DFT results

AuK₅Br₄ (C2/m, #12) by r²SCAN (remark: doubtful) -> me* 0.90 m_0
TaRhFe (P63/mmc) by r²SCAN -> formation energy -0.10 eV per atom
hexagonal delafossite CuScO₂, -3% strain applied along the [11̄00] axis by HSE12 -> calculated energy gap 4.01 eV; vs observed: unstrained CuScO2 (phase not stated): optical gap = 3.3 eV
AuTa (P4/mmm, #123), in the unit cell of TaPt by r²SCAN -> mean density of states in a window of roughly ±0.2 eV centred on EF 0.604 states/eV per atom, mean carrier speed at the Fermi energy 6.883 10⁵ m/s, Drude plasma energy ħω_p averaged over directions 7.362 eV, bare in-plane plasma frequency ωp,ab 8.079 eV, intraband plasma frequency ωp (E ∥ c) 5.664 eV, mean ρ0 × λ over crystal directions 7.146 10⁻¹⁶ Ω m²
NbBiO₄ (I4₁/a, #88) by r2SCAN+rVV10 -> harmonic mean of the directional hole effective masses 1.234 m_0
CaB₂GeO₆ (R3̄, #148) by MACE-MPA-0 (machine-learned potential) -> formation energy -2.55 eV per atom
YSeF (P4/nmm) by PBEsol (remark: doubtful) -> static dielectric constant 17.1
ScNiC2 (Amm2) by PBEsol -> bulk modulus K 187 GPa
Ge₅SSeTe₃ (Cm, #8), (001) biaxial strain, ε∥ = +2%, ε⊥ = 0 by HSE06 -> average nearest-neighbor distance 2.654 angstrom, min. Te–1NN distance 2.797 angstrom, longest Te bond length in the first coordination shell 3.380 angstrom
BaPt3B2 (P6/mmm) by r²SCAN -> mean density of states in a window of roughly ±0.2 eV centred on EF 0.436 states/eV per atom, Drude plasma energy ħω_p averaged over directions 4.907 eV, bare in-plane plasma frequency ωp,ab 3.741 eV, intraband plasma frequency ωp (E ∥ c) 6.652 eV, mean ρ0 × λ over crystal directions 14.52 10⁻¹⁶ Ω m², basal-plane resistivity scaling figure of merit (ρ0λ) 20.74 10⁻¹⁶ Ω m²
TiW₂Ta₂ (C2/m, #12) by PET-MAD-S 1.6 (machine-learned potential) -> formation energy -0.05 eV per atom
TiPb₂S₃Se₃ (P3m1, #156), in the unit cell of Sn₂TiS₃Se₃ by PBEsol+DMFT -> maximum long-time d-shell magnetic moment in the paramagnetic phase 0.042 Bohr magnetons, largest unscreened (instantaneous) d-shell local moment 1.434 Bohr magnetons, mass enhancement factor 1.007
W₂ZrTa₃ (P4/mmm, #123), +2% strain applied along the [001] axis by LDA -> cell volume per atom 17.4 A^3/atom
Zn₂HgCdS₄ (Cm, #8) by AM05 -> calculated minimum direct band gap 0.955 eV
ZnSiAs2 (Pna21) by HSE06 -> calculated energy gap 1.70 eV; vs observed: ZnSiAs2 (chalcopyrite, I-42d): band gap = 1.7 eV (298 K)
GdCsS₂ (P6₃/mmc, #194) by r²SCAN (remark: without LO-TO splitting) -> top zone-centre optical mode 279 cm⁻¹